Relaxed structures from a DFT study of C on Si's site near the interface of SiO2 on the polar faces of 4H-SiC (model 3)

They can include metastable forms and reference structures, such as a clean host or a free molecule. Learned potentials proposed many of the starting structures, and made any amorphous part.

A periodic cell (C92H8O62Si118, charge -1, net moment 1 μB), relaxed in r2SCAN:
280
Lattice="11.0972 0 0 -0.4268 11.089 0 -0.2774 0.1456 26.3739" pbc="T T T"
C 4.121 4.508 0.607
C 3.285 7.494 0.624
C 0.039 0.055 0.74
C 8.032 0.788 0.658
C 5.028 1.526 0.691
C 1.959 2.187 0.74
C 10.129 3.015 0.716
C 7.123 3.755 0.689
C 1.158 5.228 0.741
C 5.513 9.643 0.674
C 9.3 5.97 0.792
C 6.313 6.708 0.761
C 0.339 8.176 0.788
C 8.512 8.978 0.815
C 2.416 10.414 0.84
Si 3.716 2.759 1.22
Si 9.771 1.264 1.257
Si 6.737 2.021 1.304
Si 0.727 3.502 1.321
Si 8.844 4.242 1.307
Si 5.846 4.981 1.302
Si 2.868 5.745 1.27
Si 8.03 7.204 1.339
Si 5.02 7.944 1.309
Si 4.192 10.884 1.272
Si -0.102 6.46 1.361
Si 2.03 8.663 1.38
Si 10.231 9.448 1.394
Si 7.178 10.185 1.356
Si 1.624 0.548 1.609
C 9.732 1.278 3.189
C 6.728 2.018 3.195
C 3.725 2.762 3.155
C 0.749 3.5 3.218
C 8.857 4.237 3.206
C 5.861 4.981 3.193
C 2.886 5.732 3.181
C -0.094 6.462 3.246
C 8.019 7.217 3.226
C 5.016 7.943 3.203
C 7.17 10.164 3.233
C 4.172 10.888 3.192
C 2.041 8.67 3.264
C 10.18 9.428 3.275
C 1.616 0.546 3.401
Si 6.304 0.297 3.841
Si 8.441 2.509 3.826
Si 5.439 3.255 3.811
Si 2.461 4.001 3.82
Si 10.567 4.737 3.849
Si 7.58 5.475 3.829
Si 4.588 6.216 3.829
Si 6.729 8.434 3.844
Si 3.347 1.049 3.874
Si 0.313 1.795 3.894
Si 1.613 6.946 3.868
Si 9.729 7.698 3.87
Si 3.747 9.171 3.857
Si 0.769 9.89 3.938
Si 8.883 10.655 3.862
C 6.305 0.294 5.736
C 8.441 2.512 5.727
C 5.447 3.255 5.713
C 2.467 3.999 5.725
C 10.577 4.74 5.745
C 7.584 5.476 5.726
C 4.593 6.217 5.725
C 6.728 8.43 5.737
C 3.334 1.045 5.762
C 0.324 1.788 5.776
C 1.616 6.952 5.76
C 9.725 7.697 5.762
C 3.745 9.175 5.752
C 0.764 9.904 5.811
C 8.873 10.65 5.757
Si 6.729 2.022 6.345
Si 8.869 4.243 6.349
Si 5.873 4.983 6.342
Si 1.615 0.555 6.398
Si 9.717 1.286 6.378
Si 3.746 2.772 6.362
Si 0.762 3.514 6.377
Si 2.893 5.721 6.368
Si -0.091 6.466 6.38
Si 8.014 7.201 6.361
Si 5.021 7.938 6.365
Si 2.046 8.672 6.403
Si 10.147 9.418 6.405
Si 7.162 10.15 6.366
Si 4.176 10.895 6.378
C 6.728 2.019 8.228
C 3.74 2.77 8.242
C 8.879 4.247 8.23
C 5.873 4.984 8.227
C 8.02 7.203 8.243
C 1.611 0.557 8.291
C 9.722 1.282 8.254
C 0.767 3.513 8.265
C 2.891 5.724 8.256
C -0.086 6.477 8.268
C 5.018 7.935 8.252
C 2.041 8.679 8.29
C 10.149 9.423 8.295
C 7.163 10.142 8.253
C 4.168 10.893 8.26
Si 7.166 3.752 8.835
Si 10.995 0.061 8.928
Si 8.015 0.783 8.863
Si 5.011 1.536 8.871
Si 2.047 2.285 8.916
Si 10.152 3.005 8.874
Si 4.164 4.486 8.876
Si 1.186 5.239 8.899
Si 9.303 5.977 8.873
Si 6.314 6.712 8.862
Si 3.313 7.442 8.911
Si 0.335 8.199 8.935
Si 8.448 8.916 8.915
Si 5.45 9.659 8.882
Si 2.462 10.407 8.915
C 8.01 0.77 10.735
C 7.175 3.753 10.699
C 6.323 6.715 10.737
C -0.108 0.07 10.838
C 5.003 1.534 10.754
C 2.05 2.295 10.824
C 10.154 2.995 10.753
C 4.16 4.483 10.761
C 1.182 5.245 10.789
C 9.319 5.981 10.754
C 3.304 7.439 10.814
C 0.34 8.216 10.849
C 8.459 8.906 10.825
C 5.446 9.653 10.765
C 2.457 10.417 10.809
Si 6.73 2.021 11.29
Si 8.892 4.249 11.325
Si 5.885 4.983 11.299
Si 1.608 0.572 11.45
Si 9.674 1.295 11.434
Si 0.744 3.527 11.41
Si 2.887 5.698 11.438
Si -0.086 6.48 11.437
Si 8.029 7.159 11.43
Si 5.027 7.92 11.383
Si 7.158 10.139 11.387
Si 4.175 10.894 11.398
Si 3.77 2.778 11.468
Si 2.054 8.707 11.481
Si 10.153 9.442 11.507
C 6.724 1.999 13.099
C 5.871 4.986 13.111
C 8.924 4.262 13.154
C 1.602 0.611 13.336
C 0.715 3.543 13.284
C -0.063 6.499 13.334
C 5.033 7.884 13.252
C 7.143 10.112 13.258
C 4.191 10.887 13.281
C 9.618 1.306 13.36
C 3.803 2.78 13.447
C 2.887 5.671 13.357
C 8.036 7.114 13.351
C 2.081 8.734 13.412
C 10.155 9.47 13.459
Si 6.326 0.333 13.78
Si 4.639 6.137 13.84
Si 6.745 8.351 13.837
Si 3.361 1.024 13.946
Si 0.235 1.832 13.865
Si 8.29 2.659 13.874
Si 5.656 3.306 13.892
Si 10.531 4.794 13.915
Si 7.543 5.271 13.886
Si 1.661 6.976 13.932
Si 2.405 3.932 14.012
Si 9.728 7.694 13.996
Si 3.858 9.159 13.965
Si 8.78 10.663 13.999
Si 0.797 10.007 14.068
C 7.166 3.736 15.114
O 6.449 0.541 15.393
O 4.853 5.912 15.444
O 0.037 2.018 15.466
O 1.807 7.023 15.536
H 9.728 7.667 15.476
O 6.71 8.22 15.457
O 3.408 0.809 15.564
O 2.087 3.687 15.638
O 10.276 4.967 15.557
O 4.235 9.12 15.592
O 8.457 10.661 15.628
O 0.949 10.281 15.706
H 7.164 3.729 16.2
Si 1.029 2.754 16.521
Si 5.554 8.699 16.492
Si 7.108 11.079 16.463
Si 2.329 0.203 16.625
Si 4.729 5.971 17.055
Si 1.987 6.758 17.107
Si 10.596 5.069 17.159
O 1.669 1.519 17.297
O 6.306 9.907 17.267
O 3.185 5.73 17.428
O 7.913 1.173 17.464
O 0.128 3.625 17.535
O 5.218 7.47 17.481
O 0.603 6.149 17.576
O 5.578 4.829 17.768
O 2.316 8.088 17.869
O 2.541 10.553 17.873
O 9.398 5.595 18.122
Si 2.447 9.323 18.886
Si 7.568 1.627 18.965
O 7.033 3.144 19.006
Si 5.702 4.054 19.2
O 6.495 0.622 19.644
O 4.418 3.196 19.566
Si 9.643 6.244 19.622
O 3.853 9.185 19.653
O 8.961 1.565 19.792
O 10.549 7.613 19.779
O 1.108 9.183 19.838
O 8.168 6.695 20.104
O 2.885 1.045 20.314
O 5.992 5.187 20.322
C 0.68 7.958 20.282
O 10.352 5.051 20.466
Si 3.762 2.218 20.773
O 5.799 7.774 20.798
Si 6.757 6.482 20.875
Si 4.596 8.841 21.037
Si 6.148 0.595 21.247
Si 8.979 1.586 21.4
O 5.115 1.739 21.637
O 0.758 7.86 21.661
O 5.267 10.178 21.664
O 3.145 3.352 21.816
O 9.28 3.09 21.908
Si 10.319 4.325 21.912
O 10.123 0.618 21.997
O 7.569 1.007 21.964
O 3.459 8.209 22.008
O 2.367 5.846 22.177
O 7.143 6.206 22.429
O 0.655 3.884 22.482
Si 2.128 7.412 22.455
Si 2.22 4.301 22.657
O 9.708 5.421 22.923
O 8.735 9.614 23.264
Si 9.502 11.033 23.434
Si 8.304 5.918 23.489
O 1.889 7.686 24.066
O -0.134 10.992 24.123
O 2.637 4.279 24.259
O 8.69 7.253 24.299
Si 8.069 8.709 24.418
O 9.034 0.824 24.46
O 6.46 8.589 24.533
O 5.264 4.166 24.621
O 7.794 4.901 24.612
O 7.107 2.421 24.662
O 3.965 9.115 24.696
O 5.971 11.082 24.662
O 4.055 6.445 24.759
Si 3.893 4.858 25.104
Si 3.154 7.761 25.106
Si 7.593 0.986 25.168
Si 6.733 3.866 25.21
Si 5.397 9.66 25.186
Si 0.827 0.387 25.55
O 1.366 1.962 25.697
O 8.552 9.412 25.789
O 1.751 10.545 25.791
H 4.762 1.651 25.965
H 9.884 3.186 25.992
H 0.837 5.372 26.016
H 6.05 6.854 26.04
H 9.059 6.138 26.078
H 0.072 8.332 26.064

A periodic cell (C92H8O62Si118), relaxed in r2SCAN:
280
Lattice="11.0972 0 0 -0.4268 11.089 0 -0.2774 0.1456 26.3739" pbc="T T T"
C 7.178 3.818 0.632
C 4.162 4.527 0.598
C 3.338 7.514 0.624
C 0.076 0.083 0.729
C 8.076 0.831 0.661
C 5.063 1.556 0.684
C 1.997 2.214 0.749
C 10.168 3.042 0.721
C 1.195 5.248 0.739
C 5.563 9.683 0.679
C 9.334 5.997 0.771
C 6.358 6.748 0.763
C 0.376 8.196 0.781
C 8.555 9.018 0.8
C 2.451 10.436 0.824
Si 3.75 2.779 1.228
Si 9.811 1.292 1.269
Si 6.772 2.069 1.28
Si 0.762 3.524 1.333
Si 8.883 4.272 1.306
Si 5.89 5.016 1.293
Si 2.905 5.761 1.271
Si 8.071 7.236 1.334
Si 5.069 7.978 1.32
Si 4.225 10.913 1.27
Si -0.069 6.48 1.356
Si 2.067 8.684 1.371
Si 10.27 9.473 1.393
Si 7.221 10.221 1.362
Si 1.659 0.567 1.608
C 9.751 1.286 3.193
C 6.746 2.039 3.177
C 3.741 2.772 3.158
C 0.765 3.508 3.226
C 8.872 4.249 3.202
C 5.879 4.992 3.184
C 2.905 5.739 3.178
C -0.079 6.468 3.242
C 8.04 7.23 3.222
C 5.036 7.955 3.206
C 7.191 10.177 3.233
C 4.188 10.899 3.189
C 2.06 8.675 3.257
C 10.199 9.436 3.273
C 1.633 0.551 3.4
Si 6.319 0.309 3.835
Si 8.454 2.518 3.825
Si 5.453 3.265 3.811
Si 2.474 4.007 3.827
Si 7.593 5.484 3.83
Si 4.602 6.223 3.83
Si 6.746 8.443 3.848
Si 3.36 1.055 3.879
Si 0.328 1.799 3.901
Si 10.579 4.743 3.855
Si 1.626 6.95 3.868
Si 9.745 7.704 3.874
Si 3.76 9.178 3.86
Si 0.784 9.893 3.94
Si 8.9 10.66 3.868
C 6.301 0.286 5.732
C 8.435 2.502 5.726
C 5.441 3.248 5.713
C 2.461 3.99 5.732
C 7.574 5.467 5.728
C 4.585 6.207 5.727
C 6.722 8.419 5.74
C 3.329 1.036 5.768
C 0.32 1.776 5.782
C 10.568 4.729 5.751
C 1.61 6.939 5.761
C 9.719 7.685 5.766
C 3.74 9.164 5.755
C 0.761 9.89 5.814
C 8.87 10.636 5.76
Si 6.719 2.012 6.347
Si 5.86 4.972 6.35
Si 1.609 0.539 6.404
Si 9.709 1.271 6.38
Si 3.738 2.762 6.37
Si 0.753 3.5 6.384
Si 8.856 4.23 6.354
Si 2.883 5.707 6.378
Si -0.1 6.451 6.389
Si 8.003 7.189 6.368
Si 5.011 7.923 6.373
Si 2.038 8.655 6.41
Si 10.141 9.401 6.411
Si 7.153 10.137 6.368
Si 4.17 10.882 6.382
C 6.697 1.993 8.231
C 8.843 4.218 8.237
C 5.836 4.959 8.239
C 1.587 0.522 8.299
C 9.694 1.25 8.255
C 3.713 2.746 8.255
C 0.739 3.482 8.274
C 2.86 5.694 8.271
C -0.114 6.444 8.28
C 7.987 7.175 8.253
C 4.987 7.903 8.264
C 2.015 8.642 8.3
C 10.125 9.389 8.302
C 7.135 10.112 8.256
C 4.143 10.862 8.264
Si 7.121 3.726 8.843
Si 7.981 0.752 8.861
Si 4.978 1.504 8.875
Si 2.017 2.248 8.921
Si 10.118 2.972 8.872
Si 4.125 4.459 8.903
Si 1.154 5.204 8.918
Si 9.269 5.948 8.879
Si 6.279 6.679 8.879
Si 3.28 7.403 8.933
Si 0.306 8.162 8.95
Si 8.419 8.885 8.922
Si 5.421 9.624 8.889
Si 2.437 10.364 8.92
Si 10.539 11.114 8.931
C 7.955 0.726 10.732
C 10.098 2.948 10.748
C 7.098 3.718 10.711
C 4.949 1.486 10.759
C 2.003 2.234 10.83
C 4.092 4.446 10.806
C 1.123 5.188 10.818
C 9.261 5.937 10.758
C 6.266 6.669 10.761
C 3.252 7.377 10.848
C 8.415 8.861 10.838
C 5.401 9.6 10.775
C 2.42 10.344 10.815
C 10.517 11.106 10.841
C 0.294 8.157 10.872
Si 6.672 1.977 11.289
Si 8.82 4.2 11.302
Si 1.574 0.495 11.436
Si 9.617 1.244 11.417
Si 0.69 3.456 11.412
Si 5.81 4.95 11.353
Si 7.971 7.114 11.441
Si 4.972 7.87 11.412
Si 7.11 10.091 11.392
Si 4.13 10.839 11.399
Si 3.714 2.727 11.48
Si 2.805 5.65 11.508
Si -0.15 6.422 11.458
Si 2.005 8.633 11.513
Si 10.11 9.387 11.523
C 6.653 1.948 13.098
C 8.821 4.197 13.118
C 5.76 4.958 13.191
C 1.575 0.5 13.311
C 9.552 1.239 13.331
C 0.64 3.429 13.292
C 4.959 7.828 13.288
C 7.087 10.055 13.265
C 4.142 10.823 13.283
C -0.168 6.407 13.359
C 7.954 7.06 13.364
C 3.735 2.716 13.46
C 2.752 5.611 13.493
C 2.022 8.634 13.463
C 10.109 9.397 13.491
Si 6.275 0.281 13.779
Si 0.193 1.685 13.804
Si 3.315 0.956 13.932
Si 8.223 2.598 13.855
Si 5.583 3.245 13.913
Si 10.436 4.668 13.861
Si 7.468 5.216 13.898
Si 4.506 6.109 13.936
Si 6.673 8.3 13.858
Si 9.636 7.616 14.018
Si 3.796 9.106 13.983
Si 8.731 10.601 13.992
Si 2.308 3.808 14.071
Si 1.491 6.921 14.079
Si 0.77 9.913 14.091
C 7.11 3.671 15.122
O 6.423 0.52 15.393
O 0.092 1.552 15.407
O 10.127 4.638 15.484
H 9.599 7.565 15.497
O 6.642 8.214 15.486
O 3.4 0.759 15.559
O 4.526 6.023 15.578
O 4.173 9.12 15.618
O 8.427 10.612 15.626
O 1.967 3.371 15.67
O 1.232 7.117 15.711
O 1.053 10.106 15.741
H 7.128 3.648 16.207
Si 7.098 11.069 16.45
Si 0.93 2.366 16.506
Si 5.508 8.745 16.517
Si 2.002 11.114 16.624
Si 10.487 4.491 17.048
Si 4.348 6.25 17.173
O 0.851 5.093 17.33
Si 1.268 6.633 17.272
O 6.272 9.946 17.293
O 1.668 1.248 17.388
O -0.276 2.965 17.422
O 7.948 1.147 17.453
O 2.839 6.553 17.632
O 5.183 7.583 17.58
O 4.989 4.947 17.88
O 2.795 10.449 17.871
O 9.43 5.245 18.009
O 0.049 7.235 18.271
O 7.007 3.279 18.582
Si 7.609 1.8 18.865
Si 5.86 4.314 19.08
Si 10.001 6.344 19.089
Si 2.975 10.732 19.452
O 2.19 8.041 19.59
O 6.548 0.922 19.737
O 8.992 1.802 19.711
O 8.693 7.135 19.686
O 3.428 1.21 19.885
O 6.586 5.514 19.867
O 4.269 9.875 19.904
O 4.859 3.472 20.011
O 10.669 5.521 20.337
O 1.7 10.096 20.34
O 6.251 8.08 20.426
Si 7.28 6.829 20.476
C 1.78 8.768 20.453
Si 4.087 2.349 20.864
Si 5.113 9.064 21.029
Si 9.135 1.897 21.313
Si 6.414 0.743 21.361
O 9.547 3.415 21.616
Si 10.528 4.69 21.725
O 1.456 8.327 21.674
O 5.09 1.531 21.841
O 3.082 3.186 21.8
O 5.898 10.271 21.806
O 10.17 0.84 21.971
O 7.703 1.498 21.981
O 2.809 5.911 22.019
O 7.55 6.496 22.046
O 4.074 8.226 21.974
O 0.838 4.209 22.307
Si 2.686 7.482 22.409
Si 2.403 4.426 22.575
O 9.885 5.609 22.873
O 8.822 9.741 23.221
Si 8.427 6.081 23.329
Si 9.565 11.179 23.393
O 2.2 7.635 23.963
O -0.063 11.127 24.066
O 2.75 4.391 24.171
O 8.744 7.36 24.247
O 7.717 5.036 24.324
Si 8.148 8.826 24.381
O 9.099 0.896 24.463
O 6.539 8.705 24.491
O 7.264 2.518 24.648
O 5.3 4.115 24.593
O 4.056 9.167 24.713
O 6.02 11.188 24.672
O 4.261 6.47 24.812
Si 6.816 3.963 25.133
Si 3.988 4.886 25.112
Si 3.322 7.774 25.142
Si 7.664 1.067 25.185
Si 5.479 9.745 25.197
Si 0.866 0.439 25.541
O 1.411 2.01 25.699
O 8.615 9.479 25.778
O 1.779 10.579 25.773
H 4.78 1.685 25.958
H 9.927 3.203 25.996
H 0.868 5.382 26.014
H 6.102 6.901 26.043
H 9.084 6.161 26.054
H 0.1 8.352 26.057

A periodic cell (C92H8O62Si118), relaxed in r2SCAN:
280
Lattice="11.0972 0 0 -0.4268 11.089 0 -0.2774 0.1456 26.3739" pbc="T T T"
C 3.25 7.487 0.532
C 4.114 4.496 0.578
C 5.492 9.644 0.648
C 0.027 0.053 0.74
C 8.019 0.788 0.66
C 5.019 1.527 0.686
C 1.947 2.184 0.744
C 10.117 3.012 0.722
C 7.129 3.765 0.667
C 1.138 5.219 0.73
C 6.299 6.708 0.74
C 9.285 5.968 0.786
C 0.316 8.173 0.779
C 8.496 8.984 0.807
C 2.404 10.411 0.83
Si 3.705 2.754 1.22
Si 2.853 5.743 1.233
Si 9.759 1.262 1.266
Si 6.727 2.028 1.298
Si 0.714 3.497 1.328
Si 8.839 4.243 1.317
Si 5.839 4.981 1.288
Si 8.015 7.205 1.331
Si 4.99 7.939 1.266
Si 4.178 10.885 1.267
Si -0.118 6.456 1.359
Si 2.017 8.655 1.35
Si 10.215 9.446 1.397
Si 7.157 10.182 1.353
Si 1.613 0.544 1.612
C 9.718 1.275 3.193
C 6.716 2.022 3.19
C 3.712 2.762 3.153
C 0.736 3.498 3.222
C 8.844 4.236 3.211
C 5.847 4.98 3.181
C 2.874 5.731 3.156
C -0.108 6.459 3.244
C 8.004 7.216 3.219
C 4.994 7.94 3.174
C 2.029 8.664 3.244
C 7.151 10.162 3.228
C 4.159 10.888 3.186
C 10.165 9.425 3.275
C 1.604 0.543 3.402
Si 6.29 0.298 3.84
Si 8.428 2.509 3.832
Si 5.426 3.256 3.811
Si 2.449 4.003 3.817
Si 7.564 5.474 3.829
Si 4.571 6.215 3.816
Si 6.708 8.431 3.835
Si 3.731 9.168 3.847
Si 3.334 1.048 3.876
Si 0.301 1.792 3.901
Si 10.555 4.736 3.856
Si 1.601 6.943 3.86
Si 9.714 7.695 3.872
Si 0.757 9.884 3.936
Si 8.867 10.651 3.865
C 6.292 0.294 5.737
C 8.427 2.511 5.733
C 5.433 3.256 5.715
C 2.454 4.001 5.727
C 7.568 5.474 5.729
C 4.577 6.216 5.721
C 6.71 8.426 5.734
C 3.731 9.173 5.749
C 3.321 1.046 5.767
C 0.312 1.787 5.783
C 10.563 4.739 5.753
C 1.603 6.95 5.758
C 9.71 7.693 5.766
C 0.753 9.9 5.812
C 8.859 10.646 5.76
Si 6.714 2.022 6.35
Si 5.856 4.984 6.348
Si 1.604 0.552 6.404
Si 9.704 1.284 6.383
Si 3.733 2.774 6.368
Si 0.75 3.514 6.385
Si 8.854 4.243 6.357
Si 2.879 5.721 6.374
Si -0.103 6.464 6.388
Si 7.998 7.199 6.365
Si 5.004 7.935 6.368
Si 2.034 8.668 6.408
Si 10.135 9.414 6.41
Si 7.146 10.147 6.367
Si 4.163 10.893 6.381
C 6.712 2.019 8.236
C 8.864 4.248 8.242
C 5.854 4.984 8.239
C 1.599 0.553 8.301
C 9.709 1.28 8.261
C 3.726 2.773 8.255
C 0.755 3.514 8.279
C 2.876 5.723 8.271
C -0.096 6.474 8.282
C 8.006 7.201 8.253
C 5.002 7.932 8.261
C 2.029 8.674 8.301
C 10.139 9.418 8.303
C 7.148 10.14 8.257
C 4.154 10.891 8.267
Si 7.149 3.754 8.844
Si 10.982 0.057 8.933
Si 8 0.782 8.865
Si 4.995 1.536 8.879
Si 2.033 2.283 8.927
Si 10.14 3.004 8.882
Si 4.144 4.489 8.899
Si 1.174 5.239 8.923
Si 9.294 5.979 8.888
Si 6.3 6.711 8.873
Si 3.299 7.437 8.93
Si 8.435 8.914 8.92
Si 5.436 9.656 8.888
Si 2.451 10.4 8.925
Si 0.324 8.195 8.951
C 7.995 0.772 10.739
C 7.156 3.757 10.711
C 10.976 0.066 10.845
C 4.986 1.535 10.768
C 2.036 2.29 10.84
C 10.142 2.995 10.765
C 4.135 4.491 10.8
C 1.17 5.244 10.829
C 9.314 5.984 10.777
C 6.309 6.714 10.754
C 3.291 7.433 10.847
C 8.447 8.905 10.834
C 5.433 9.65 10.776
C 2.447 10.405 10.826
C 0.332 8.21 10.875
Si 6.715 2.023 11.295
Si 8.877 4.249 11.33
Si 5.867 4.986 11.322
Si 9.66 1.294 11.433
Si 0.732 3.519 11.432
Si 8.017 7.159 11.441
Si 5.016 7.92 11.403
Si 7.147 10.139 11.389
Si 4.164 10.891 11.408
Si 1.598 0.561 11.452
Si 3.751 2.779 11.487
Si 2.862 5.707 11.502
Si -0.09 6.482 11.485
Si 2.043 8.695 11.515
Si 10.141 9.437 11.515
C 6.711 2.004 13.106
C 5.849 4.99 13.14
C 8.907 4.263 13.159
C 1.597 0.595 13.336
C 0.702 3.528 13.318
C 5.023 7.886 13.279
C 7.135 10.115 13.261
C 4.186 10.886 13.297
C 9.607 1.304 13.359
C -0.064 6.5 13.412
C 8.023 7.114 13.366
C 3.783 2.782 13.48
C 2.855 5.689 13.482
C 2.076 8.727 13.465
C 10.147 9.462 13.47
Si 6.322 0.337 13.783
Si 6.74 8.359 13.845
Si 3.35 1.02 13.947
Si 0.23 1.802 13.859
Si 8.279 2.658 13.875
Si 5.642 3.304 13.909
Si 10.512 4.777 13.924
Si 7.53 5.272 13.898
Si 4.63 6.146 13.887
Si 9.705 7.694 14.026
Si 3.856 9.164 13.993
Si 8.777 10.66 13.991
Si 2.38 3.919 14.077
Si 1.641 7.013 14.106
Si 0.787 9.999 14.075
C 7.16 3.732 15.127
O 6.459 0.547 15.4
O 0.071 1.874 15.473
O 4.861 5.947 15.498
H 9.682 7.679 15.509
O 6.724 8.261 15.47
O 3.392 0.807 15.572
O 10.234 4.886 15.566
O 4.239 9.125 15.627
O 8.473 10.65 15.624
O 2.034 3.637 15.713
O 0.945 10.251 15.723
O 1.733 7.233 15.764
H 7.165 3.719 16.212
Si 7.134 11.083 16.449
Si 5.579 8.736 16.509
Si 2.341 0.148 16.615
Si 0.986 2.649 16.55
Si 4.745 6.05 17.097
Si 10.542 4.918 17.156
Si 1.872 6.796 17.333
O 6.321 9.946 17.292
O 7.973 1.171 17.449
O 1.678 1.442 17.363
O -0.038 3.427 17.537
O 3.218 5.962 17.546
O 5.297 7.517 17.53
O 0.678 5.816 17.605
O 5.486 4.813 17.798
O 2.615 10.438 17.817
O 9.424 5.628 18.101
O 1.862 7.823 18.62
Si 7.647 1.629 18.94
O 7.08 3.136 18.944
Si 5.784 4.062 19.198
Si 2.587 10.365 19.432
Si 9.86 6.396 19.509
O -0.287 7.775 19.475
O 6.567 0.652 19.668
O 4.541 3.119 19.671
C 1.057 8.141 19.722
O 9.034 1.576 19.772
O 3.934 9.551 19.834
O 1.208 9.53 19.908
O 3.061 0.797 20.065
O 8.413 6.826 20.1
O 6.198 5.21 20.261
O 10.578 5.241 20.404
O 6.01 7.841 20.451
Si 3.855 2.074 20.739
Si 6.95 6.561 20.75
O 1.449 7.496 20.907
Si 4.874 8.872 20.966
Si 6.315 0.551 21.279
Si 9.068 1.705 21.376
O 5.023 1.434 21.663
O 2.926 2.964 21.715
O 5.651 10.097 21.712
O 9.409 3.228 21.757
Si 10.412 4.491 21.826
O 3.885 8.04 21.93
O 10.143 0.696 22.02
O 7.616 1.238 21.963
O 2.78 5.633 22.02
Si 2.506 7.231 22.136
O 7.19 6.355 22.344
O 0.716 4.042 22.463
Si 2.321 4.184 22.587
O 9.724 5.548 22.818
O 8.728 9.651 23.247
Si 8.316 5.985 23.433
Si 9.498 11.067 23.443
O 2.043 7.606 23.695
O -0.132 11.009 24.114
O 2.754 4.141 24.163
O 8.689 7.285 24.302
Si 8.058 8.74 24.409
O 9.029 0.843 24.466
O 7.819 4.898 24.496
O 6.451 8.604 24.508
O 5.314 4.176 24.589
O 3.959 9.11 24.625
O 5.966 11.094 24.642
O 7.125 2.427 24.656
O 4.047 6.399 24.71
Si 3.143 7.734 24.954
Si 3.926 4.818 25.078
Si 7.586 0.99 25.181
Si 6.779 3.885 25.187
Si 5.379 9.666 25.163
Si 0.814 0.391 25.558
O 1.352 1.967 25.697
O 8.53 9.441 25.781
O 1.74 10.548 25.778
H 4.752 1.656 25.961
H 9.873 3.183 25.997
H 0.796 5.355 26.005
H 6.046 6.848 26.018
H 9.045 6.125 26.071
H 0.03 8.329 26.055
